First-principles data

* quartz (SiO2) (space group P3221, no. 154), complex of an As-for-Si substitution and an Al-for-Si substitution, M_tot = 1 μ_B at q = -1, M_tot = 0 μ_B at q = -2: HSE (remark: one charge is never the lowest (negative U); the pair isn't bound at some charges) mass-weighted atomic displacement between the relaxed -1 and -2 charge states 2.98 amu^½ Å, peak atomic displacement for the -1/-2 charge-state pair 0.28 angstrom
* a Si vacancy near the interface of HfO2 on Si(001), 3.0 Å into the Si from interface 2, the lower (001) face of Si against HfO2, at a site bonded to 4 Si: r²SCAN (remark: one site in one model; shallow levels aren't counted; a broken-symmetry spin state) ground-state charge state in the p-type limit (EF at the Si VBM) 0.00 e, stable defect charge at the n-type limit of the Si gap (EF = E_CBM) -1 e
* HfO2 (space group Pca21, no. 29), complex of an Y-for-Hf substitution and a C-for-O substitution, minimum-energy configuration at every charge state: r²SCAN (remark: not checked against measurements) relaxation volume for q = -1, EF at the VBM 10.9 Å3, charge-state -1 relaxation volume, Fermi level pinned to the conduction band edge 9.1 Å3, dΔE_f/dε for (001) in-plane biaxial strain (positive in tension), q = -1, εF = 0 at the VBM -98 meV/%, linear coefficient of E_f(ε) for uniaxial stress in the [100] direction, ε > 0 in tension, charge state -1, εF at the VBM -66 meV/%
* perovskite BaTiO3 with 2 Na for Ba and 1 O vacancy in 8 formula units, lowest arrangement found, stress-free, space group Pm, pseudocubic axes a ≤ b ≤ c: LDA (remark: the same calculation in r2SCAN+rVV10 missed its lab check; the cell is polar, so this may be a frozen ferroelectric's response) soft-mode frequency (E ∥ a) 64 cm-1, frequency of the soft mode polarized along b 92 cm-1, soft phonon frequency for polarization along c 255 cm-1, relative contribution of the soft mode to the lattice dielectric constant along a 0.76, relative contribution of the soft mode to the lattice dielectric constant along b 0.33, soft-mode dielectric strength normalised to the sum over all polar phonons (E ∥ c) 0.16
* borosilicate glass (Si30B8O72 model, Si:B = 15:4), one triplet O2 molecule, static, min.-energy site, 1 cell, d(center–nearest atom) = 3.15 Å in pristine glass, min. contact d(O···O) = 3.07 Å: r²SCAN+rVV10 (remark: the glass is a bond-switching model; the search can miss sites where the gas takes an electron or reacts) Bader charge q_mol of the molecule -0.02 e, retained fraction of the free molecule's spin moment, m/m_free 0.99, bond length of the molecule 1.224 angstrom, Δr_max of the host atoms 0.04 angstrom, deformation energy of the glass 0.00 eV
* aqueous [TeO(H3SiO4)2(OH)3]⁻, octahedral, singlet, ligand bound by 2 O, protonated at O ×6; ligand, in any protonation state: silicate: B3LYP-D4/C-PCM with no outer waters d(O–H) of the most positively charged hydrogen 0.970 angstrom, zero-point energy 366.4 kJ/mol, coordination number of Te 6
* gaseous CoOI2, name: diiodooxocobalt: binary-encounter-Bethe (BEB) theory on G0W0 levels//ωB97X-D3(BJ) (remark: not checked against measurements; a ground state's spin is unsure) σ_ion (total, electron impact, 10 eV) 0.0794 Å², σ_ion (total, electron impact, 12 eV) 1.07 Å², σ_ion (total, electron impact, 15 eV) 3.37 Å², σ_ion (total, electron impact, 20 eV) 6.66 Å², σ_ion (total, electron impact, 30 eV) 10.9 Å², σ_ion (total, electron impact, 50 eV) 14.0 Å²
* shorted capacitor of wurtzite Al0.67Sc0.33N (0001) on Al(111) and under Ru(0001), 8 cation planes thick, ordered alloy with zigzag chains of the rarer cation, fcc Al and hcp Ru strained to fit the film, abrupt single-domain model, polarized away from the top interface: TASK on r²SCAN+rVV10 geometries (remark: the same calculation in HSE06 missed its lab check) electron injection barrier at the electrode from which the polarization points away 1.73 eV, Schottky barrier for electrons ΦBn (P toward the contact) 1.43 eV, φBp at the interface where P points from the electrode into the film 2.12 eV, hole injection barrier at the electrode to which the polarization points 2.42 eV
* amorphous oxide of In and Zn in the atomic ratio 2:1, metal atom (of those within 4 Å) whose 1s level changes most at an O vacancy (charge +2): r²SCAN (remark: such values missed their lab check; a learned potential made the glass; some sites include a lasting rearrangement of the glass) absolute ⁶⁷Zn C_Q (mean of 11 sites where that metal is Zn) 37.1 MHz, minimum magnitude of the ⁶⁷Zn quadrupolar coupling constant C_Q over 11 sites where that atom is Zn 13.3 MHz, greatest magnitude of C_Q = e²qQ/h for ⁶⁷Zn among 11 sites where the species is Zn 60.0 MHz, 1σ variation over 11 Zn sites in the unsigned ⁶⁷Zn NMR quadrupolar coupling C_Q 16.6 MHz, size of the quadrupole coupling C_Q of ⁶⁷Zn, mean over the 5 sites where it's bonded to 3 O 51.5 MHz, size of the quadrupole coupling C_Q of ⁶⁷Zn, mean over the 5 sites where it's bonded to 4 O 27.1 MHz
* 3C-SiC (space group F-43m), interstitial Mn, in the lowest form on its migration path: r²SCAN (remark: not checked against measurements) relaxation volume for q = +1, EF at the VBM 8.1 Å3, charge-state +1 relaxation volume, Fermi level pinned to the conduction band edge 7.6 Å3
* antipolar o-Hf0.5Zr0.5O2 (001) film (Pbca, freestanding, 2 cation layers thick), 10.0 x 5.2 x 5.1 Å reference cell for hkl, interleaved Hf and Zr planes, uncovered surfaces: PBEsol on r²SCAN+rVV10 geometries (remark: not checked against measurements; the film left that phase as it relaxed, and what it became depends on the search) surface excess energy per unit area relative to the parent crystal, averaged over both sides 1.198 J/m², total energy relative to the bulk m-phase (P21/c) 1022.3 meV per cation, absolute electrostatic potential energy difference between the vacuum regions on either side of the slab 0.00 eV
* the reaction CCCH2CH2CH(O)CO* → CCCH2CH2CHO* + CO* on Ir(100): rev-vdW-DF2 (remark: not checked against measurements) reaction energy with each species adsorbed separately -1.09 eV
* boron diffusion from below toward the Rh(100) surface, absorbed B (up to 2.15 Å deep) to adsorbed, each in its lowest-energy site, 1.7 atoms/nm²: BEEF-vdW on rescaled rev-vdW-DF2 geometries (remark: not checked against measurements) overall energy barrier without zero-point correction 0.34 eV
* Ru(0001), with a quarter layer of O in hcp hollows (2×2), C atom (bonded to 3 H and Pt, and to Ru of the surface) of intact adsorbed Pt(MeCp)Me3, coverage 0.99 per nm²: PBEsol ΔSCF on r²SCAN+rVV10 geometries (remark: not checked against measurements; partly dissociated, with a bond stretched by over 18%) C 1s BE shift (adsorbate-free surface WF added, ref. C bonded to 3 H and Pt in MeCpPtMe3 gas) -0.70 eV
* monoclinic Ga2O3, complex of an O-site vacancy and a N-for-O substitution, at O sites with 3 Ga neighbors (average 1.91 Å) and 4 Ga neighbors (average 2.01 Å), spin moment 0 μB in the +1 charge state and 1 μB in the 0 charge state, with the +1 charge state in a metastable structure: r²SCAN (remark: one charge is never the lowest (negative U); this method missed its lab check) (+1/0) level relative to the valence band maximum 2.51 eV, (+1/0) level's depth below the conduction band minimum 0.51 eV
* bare TiN(100), Cl atom (bonded to Si, and to Ti of the surface; Cl-Si 2.17 Å, Cl-surface Ti 2.71 Å) of intact adsorbed SiMeCl3, coverage 0.86 per nm²: r²SCAN+rVV10 (remark: at best metastable, as a reacted form is lower) perpendicular height above the outermost heavy atom of the adsorbate-free substrate 2.6 angstrom
* reaction TiCpCl3(g) + 3 Al(C2H5)3(g) → TiAl(s) + AlCp(g) + AlCl3(g) + 9 C2H4(g) + 9/2 H2(g): RPBE//rev-vdW-DF2 (remark: this method missed its lab check, putting depositions too far uphill) reaction energy without zero-point or thermal corrections 8.39 eV, free energy of reaction, ΔGr, at 200 °C and a partial pressure of 1 bar for each gas -0.05 eV, free energy of reaction, ΔGr, at 300 °C and a partial pressure of 1 bar for each gas -1.53 eV, free energy of reaction, ΔGr, at 400 °C and a partial pressure of 1 bar for each gas -2.99 eV
* wurtzite GaN (space group P63mc, no. 186), Nb-for-Ga substitution, charge +1, spin 1/2, about C1 symmetry, nucleus: Nb with 4 N at 1.98 to 2.05 Å, part of the defect and with the most spin: PBEsol on HSE06 geometries (remark: transition-metal guests' couplings missed their lab check; the orbital term is left out, and may be large) anisotropic hyperfine constant b of ⁹³Nb (A∥ = a + 2b) -85.4 MHz
* a Ge vacancy near the interface of GeO2 on Ge(001), 3.5 Å into the Ge from interface 1, at a site bonded to 4 Ge: HISS (remark: one site in one model; a nearby site is lower; a lower state of another sort isn't counted; not converged with the cell's size; the same calculation in HSE06 missed its lab check) Fermi energy relative to the Ge VBM at which charge states -1 and -2 are equally stable 0.55 eV
* Ge(111) with a monolayer of H (one on each outermost Ge atom), etch step (*Ge)3GeH + CF3(g) → (*Ge)3Ge• + CHF3(g) (CF3• taking H), periodic slab with a lateral area of 1.25 nm²: RPBE//r²SCAN+rVV10 (remark: r2SCAN+rVV10 missed its lab check on barriers; no saddle was found; semilocal DFT tends to lower or remove radicals' barriers; the barrier from the intact adsorbed state is unknown) overall energy barrier (largest increase from any state to a subsequent one, including desorption) 0.00 eV
* a-InGaZnO (In:Ga:Zn = 1:1:4) with one O atom replaced by Cl, mean across sites: HSE (remark: a learned potential made the glass; not checked against measurements; the sites that gave a value needn't be typical) Fermi level, counted upwards from the conduction band minimum, at which the ion takes two electrons and parts into a neutral O vacancy and a distant ion (charge +1) 0.30 eV
* amorphous oxide of Ga and Zn in the atomic ratio 1:1, O atom (bonded to 1 Ga and 3 Zn; 3.61 Å from the defect) at interstitial H (charge +1; as a hydroxyl; nearest metals Zn at 2.3 Å, Zn at 2.4 Å, Zn at 2.4 Å, Zn at 2.6 Å and Ga at 3.6 Å): r²SCAN (remark: such values missed their lab check; a learned potential made the glass) ¹⁷O quadrupole coupling constant (C_Q) 3.33 MHz, η (EFG) 0.68
* H-covered, 2×2-reconstructed GaP(001) surface, reaction Mg(C5H5)2(g) + H* → MgC5H5* + C5H6(g) (exchange with a surface group; the molecule's C atom bonds to the surface group's H atom, and the rest of the molecule stays on the surface) at a surface P atom, dimers with one H each, 1.18 nm² simulation cell: r²SCAN+rVV10 TS bond length r(Mg–C), longest of 5 bonds broken in the reaction 3.27 angstrom, lower limit of the transition-state imaginary frequency 661 cm-1
* hydroxyl-covered wurtzite-type ZnO(0001) bearing 5.6 bridge-bonded OH groups per square nanometer, Sn atom (in C3H9O3Sn; bonded to 3 O, and to 2 O of the surface) of the adsorbed product of the step O-H* + Sn(OMe)4 → O-Sn(OMe)3* + MeOH, at a coverage of 0.92/nm²: r²SCAN on r²SCAN+rVV10 geometries (remark: the slab has an unscreened polarization field; the product may have lower forms) ground-state partial charge on Sn from Bader analysis 2.44 e, Bader atomic charge q(Sn) in the core-hole final state, hole charge counted 2.71 e, Bader electrons gained by the adsorbate upon core-hole creation (overestimates the charge transfer) 0.38
* diffusion of the interstitial N along the coincidence interface of Al3Sc(111) with Ta-terminated WC-type TaN(0001), 1:4 lattice match, 0° rotation, strains of -1.6% and -1.6% in TaN: GGA-PBEsol (remark: the same calculation in r2SCAN missed its lab check; an idealized interface) energy barrier to migration along [10-1] 1.55 eV, energy barrier to migration along [-12-1] 1.55 eV, lowest-direction migration energy relative to bulk 0.45 eV, migration barrier in the easiest direction minus the bulk's, plus the segregation energy -0.07 eV
* hydroxylated monoclinic ZrO2(-111), with 2.3 terminal OH, 2.3 bridging OH and 2.3 H2O per nm², reaction O-H* + TiCl4 → O-TiCl3* + HCl (first ligand exchange), 1.33 nm² cell: r²SCAN+rVV10 energy of the slab's highest occupied state with respect to vacuum prior to reaction -6.65 eV, energy of the slab's lowest unoccupied state relative to the vacuum level before reaction -2.17 eV
* Hf_Si in C54-TiSi2(131) (Si/Ti termination, site depth 4.6 Å), unit cell with a < b < c: BEEF-vdW on rescaled rev-vdW-DF2 geometries (remark: the same calculation in rev-vdW-DF2 missed its lab check on pure metals) E_sub (Hf replacing Si, solid Hf and Si as references) 1.28 eV
* bare Mo(110) surface, surface Mo atom (bonded to 10 Mo, and to I of the adsorbate; level with the adsorbate-free surface's top heavy atom; one of 6 alike) beside intact adsorbed TiI4, at a coverage of 0.89/nm²: PBEsol ΔSCF on r²SCAN+rVV10 geometries (remark: its lab check passed, but had no case like this; partly dissociated, with a bond stretched by over 18%; at best metastable, as a reacted form is lower) binding energy of the Mo 3d5/2 photoemission line (zero at the Fermi level, calibrated using one measured line) 227.66 eV, Mo 3d5/2 BE shift from the substrate signal -0.24 eV
* the reaction CH4* → CH3* + H* on Mo/Si-terminated tetragonal MoSi2(110): r²SCAN+rVV10//rev-vdW-DF2 (remark: not checked against measurements) reaction energy with each species adsorbed separately 0.48 eV
* amorphous In-Ga-Zn oxide (In:Ga:Zn = 2:1:3), O atom (bonded to 3 In and 1 Zn; 2.71 Å from the defect) at an O vacancy holding one H (charge -1; as H on metal; the missing O was bonded to 3 In and 1 Zn; nearest metals In at 2.0 Å, In at 2.1 Å, Zn at 2.4 Å, Zn at 3.2 Å and Zn at 3.2 Å): r²SCAN (remark: not checked against measurements; a learned potential made the glass; it may ionize in a larger cell; metals trap two of the electrons, and in HSE06 such forms are almost never as stable as charge +1; includes a lasting rearrangement of the glass; without the cell's charged background, about 0.2 eV higher per unit of positive charge; with the core hole its sign may differ) initial-state ΔBE(O 1s) vs. the O mean in the defect-free film -0.30 eV, initial-state O 1s core-level binding energy shift relative to the same atom in the defect-free structure -0.31 eV
* amorphous In-Ga oxide (In:Ga = 2:1), In atom (neighbours O at 2.11, 2.15, 2.21, 2.26 and 2.26 Å; H at 1.85 Å; nearest metal Ga at 3.01 Å; 1.85 Å from the defect) at an O vacancy holding one H (charge -1; as H on metal; the missing O was bonded to 2 In and 1 Ga; nearest metals In at 1.9 Å, In at 2.0 Å, Ga at 2.8 Å, In at 3.4 Å and In at 3.4 Å): HSE06 ΔSCF on r²SCAN geometries (remark: not checked against measurements; a learned potential made the glass; it may ionize in a larger cell; metals trap two of the electrons, and in HSE06 such forms are almost never as stable as charge +1; includes a lasting rearrangement of the glass; without the cell's charged background, about 0.2 eV higher per unit of positive charge) In 3d core-level binding energy shift relative to the In average in the defect-free film -0.29 eV
* amorphous Ga-Zn oxide (Ga:Zn = 1:2), O atom (bonded to 1 Ga and 3 Zn; 3.98 Å from the defect) at an O vacancy (charge +2; the missing O was bonded to 4 Zn; nearest metals Zn at 2.2 Å, Zn at 2.6 Å, Zn at 2.8 Å, Ga at 3.1 Å and Zn at 3.3 Å): r²SCAN (remark: such values missed their lab check; a learned potential made the glass; includes a lasting rearrangement of the glass) ¹⁷O quadrupole coupling constant (C_Q) -2.20 MHz, η (EFG) 0.61